DFT results

YAuTe2 (Amm2, #38) was studied in r²SCAN+rVV10 (remark: has imaginary modes), where its minimum phonon frequency (negative if imaginary) equals -78 cm-1 and its highest phonon frequency ω_max equals 188 cm-1.

Within r²SCAN, Cu2Te2O5Br2 (P-4) (at 600 K) is found to have a κ_L along a of 0.53 W/(m·K), a lattice thermal conductivity κ_l in the b direction of 0.53 W/(m·K) and a κ_L along c of 0.75 W/(m·K).

Cu2In2Te3S (C2, #5) (T/K = 300) was studied in r²SCAN+rVV10, where its κ_L along a equals 5.8 W/(m·K), its lattice thermal conductivity κ_l in the b direction equals 5.4 W/(m·K) and its κ_L along c equals 5.7 W/(m·K).

Within r²SCAN + spin-orbit coupling, electrons in Sr2CaPN (P4/mmm) (remark: The undoped crystal's own electrons and holes change the coefficient by 10 μV/K or more up to 10¹⁸ per cm³ at 900 K, and the second set's often at heavier doping and lower temperature too. Those values hang on the gap, and on giving electrons and holes the same relaxation time. r2SCAN usually makes a gap too narrow. HSE06 gives these bands a gap of 1.06 eV) is found to have a Seebeck coefficient at 600 K and a carrier concentration of 1e+18 cm⁻³ of -424 μV K⁻¹, a Seebeck coefficient at 600 K and a carrier concentration of 1e+19 cm⁻³ of -238 μV K⁻¹ and a Seebeck coefficient at 600 K and a carrier concentration of 1e+20 cm⁻³ of -110 μV K⁻¹.

Within r²SCAN, BaSi6N8 (Imm2, #44) is found to have a one-dimensional rms displacement of Ba atoms at 298 K of 0.086 Å, a one-dimensional rms displacement of Si atoms at 298 K of 0.053 Å and a one-dimensional rms displacement of N atoms at 298 K of 0.067 Å.

Electron transport in Rh3InSnSe2 (R-3m, #166) was studied in HSE06 + spin-orbit coupling, where its peak relaxation-time-normalized power factor at 300 K equals 6.7 ×10¹⁰ W/(m K² s), its peak relaxation-time-normalized power factor at 600 K equals 20 ×10¹⁰ W/(m K² s) and its peak relaxation-time-normalized power factor at 900 K equals 24 ×10¹⁰ W/(m K² s).

low-temperature Li3AsO4 (T/K = 600) was studied in r²SCAN, where its phonon frequency below which 50% of the heat is carried for a grain size of 100 nm equals 100 cm-1 and its phonon frequency below which 90% of the heat is carried for a grain size of 100 nm equals 277 cm-1.

Within r²SCAN + spin-orbit coupling, electron transport in calcite-type MgCO3 is found to have a peak relaxation-time-normalized power factor at 300 K of 8.5 ×10¹⁰ W/(m K² s), a peak relaxation-time-normalized power factor at 600 K of 21 ×10¹⁰ W/(m K² s) and a peak relaxation-time-normalized power factor at 900 K of 33 ×10¹⁰ W/(m K² s).

Within r²SCAN, Ca2RhSbO6 (P21/c, #14) is found to have an rms vibrational amplitude of Ca in the a direction at 298 K of 0.078 Å, an RMS atomic displacement (Ca, b axis, 298 K) of 0.075 Å, a 298 K rms displacement ⟨u_c²⟩^(1/2) of calcium atoms of 0.081 Å, an rms vibrational amplitude of Rh in the a direction at 298 K of 0.052 Å, an RMS atomic displacement (Rh, b axis, 298 K) of 0.050 Å and a 298 K rms displacement ⟨u_c²⟩^(1/2) of rhodium atoms of 0.052 Å.

Within PBEsol on HSE06 bands, electron transport in chalcopyrite AgInS2 (I-42d, #122) is found to have a 300 K drift mobility of 670 cm²/(V s), a density-of-states-weighted mobility at 300 K of 45 cm²/(V s), a diffusivity at 300 K of 17 cm²/s, a momentum scattering time (300 K) of 67 fs, a percentage of resistivity due to acoustic-phonon scattering, rounded to the nearest 5 percent of 5 and a 300 K effective mass for conductivity calculations of 0.18 mₑ.

CrGeWO6 (P42nm) (at 600 K) was studied in r²SCAN+U, where its κ_ph equals 11 W/(m·K), its isotopically pure lattice thermal conductivity equals 11 W/(m·K), its lattice thermal conductivity including grain-boundary scattering (100 nm grains) equals 6.7 W/(m·K), its lattice thermal diffusivity (D_lat) equals 3.0 mm²/s, its constant-volume volumetric heat capacity ρc_v equals 3.68 MJ/(m³ K) and its heat-capacity-weighted anharmonic linewidth-to-frequency ratio in percent equals 2.0.

Within r²SCAN, perovskite SrHfS3 (T/K = 600) is found to have a κ_L along a of 1.3 W/(m·K), a lattice thermal conductivity κ_l in the b direction of 1.2 W/(m·K) and a κ_L along c of 1.1 W/(m·K).

Within r²SCAN, In2Si2O7 (C2/m, #12) is found to have an rms vibrational amplitude of O in the a direction at 298 K of 0.080 Å, an RMS atomic displacement (O, b axis, 298 K) of 0.090 Å and a 298 K rms displacement ⟨u_c²⟩^(1/2) of oxygen atoms of 0.087 Å.

Within r²SCAN, Li6MoN4 (P42/nmc) (at 600 K) is found to have a median phonon mean free path for heat conduction of 15 nm, a median speed of heat-carrying phonons of 4.6 km/s and a thermal-conductivity-weighted median phonon lifetime of 3.0 ps.

Within r²SCAN, La5Ru3Al2 (I213, #199) is found to have a highest phonon energy ħω_max of 34 meV.

Within r²SCAN + spin-orbit coupling, electrons in TaRhSi (Pnma) (remark: The undoped crystal's own electrons and holes change the coefficient by 10 μV/K or more up to 10²¹ per cm³ at 300 K, up to 10²¹ at 600 K and up to 10²¹ at 900 K, and the second set's often at heavier doping and lower temperature too. Those values, of which some even have their sign reversed, hang on the overlap, and on giving electrons and holes the same relaxation time. HSE06 gives these bands no gap) is found to have a peak relaxation-time-normalized power factor at 300 K of 0.57 ×10¹⁰ W/(m K² s), a peak relaxation-time-normalized power factor at 600 K of 0.80 ×10¹⁰ W/(m K² s) and a peak relaxation-time-normalized power factor at 900 K of 1.4 ×10¹⁰ W/(m K² s).